{"formula": "bare (110) face of tungsten", "case": "reaction W(CO)6 → W(CO)5* + CO* at a full inhibitor layer of butanethiol (bound by BuSH → C4H9S* + ½ H2; 6.1 per nm²), less one molecule per cell,, cell footprint 1.48 nm², gas pressure set to 10 Pa", "xc": "transition-state theory on rev-vdW-DF2//r2SCAN+rVV10", "remark": "not checked against measurements; a structure isn't fully relaxed; an upper limit; from a constrained structure, not a true saddle; the final products' energy is unknown; the reference layer relaxed to a lower form; the top may be a constrained point on the way into the layer; the true top may be higher; with estimated vibrations", "log10 of the net rate per site in s⁻¹, ignoring competing reactions (150 °C)": -30.2, "log10 of the net rate per site in s⁻¹, ignoring competing reactions (250 °C)": -24.6, "log10 of the net rate per site in s⁻¹, ignoring competing reactions (350 °C)": -20.7}
{"formula": "amorphous HfO2 surface bearing 6.7 OH groups per nm²", "case": "reaction OH* + OctSH → C8H17S* + H2O (OctSH = 1-octanethiol), cell footprint 2.39 nm², gas pressure set to 10 Pa", "xc": "transition-state theory on r2SCAN+rVV10", "remark": "this method missed its lab check on sticking probabilities; a lower path may exist; one patch of a glass that a learned potential made", "log10 of the net rate per site in s⁻¹, ignoring competing reactions (150 °C)": 1.4, "log10 of the net rate per site in s⁻¹, ignoring competing reactions (250 °C)": 2.7, "log10 of the net rate per site in s⁻¹, ignoring competing reactions (350 °C)": 2.4, "log10 of the net rate per site in s⁻¹, ignoring competing reactions (450 °C)": 2.1}
{"formula": "clean (100) surface of TiN", "case": "reaction [C6H5N]H* + NiCp2 → [C6H5N]Ni(C5H5)* + CpH (NiCp2 = bis(cyclopentadienyl)nickel) at a full inhibitor layer of aniline (bound by aniline → C6H6N* + ½ H2; 4.5 per nm²), less one molecule per cell,, cell footprint 1.78 nm², gas pressure set to 10 Pa", "xc": "transition-state theory on optB88-vdW//r2SCAN+rVV10", "remark": "not checked against measurements; a spectator ligand has slipped on or left its metal; with estimated vibrations", "log10 of the net rate per site in s⁻¹, ignoring competing reactions (150 °C)": -24.4, "log10 of the net rate per site in s⁻¹, ignoring competing reactions (250 °C)": -19.7, "log10 of the net rate per site in s⁻¹, ignoring competing reactions (350 °C)": -16.5}
{"formula": "(101)-oriented α-cristobalite SiO2 with surface Si–H species at an areal density of 4.9 nm⁻²", "case": "reaction Si-H* + RuO4 → Si-(RuO4·H)*, cell footprint 1.63 nm², gas pressure set to 10 Pa", "xc": "transition-state theory on rev-vdW-DF2//r2SCAN+rVV10", "remark": "this method missed its lab check on sticking probabilities; a lower, reacted state exists", "log10 of the net rate per site in s⁻¹, ignoring competing reactions (150 °C)": -1.2, "log10 of the net rate per site in s⁻¹, ignoring competing reactions (250 °C)": -0.8, "log10 of the net rate per site in s⁻¹, ignoring competing reactions (350 °C)": -0.5, "log10 of the net rate per site in s⁻¹, ignoring competing reactions (450 °C)": -0.3}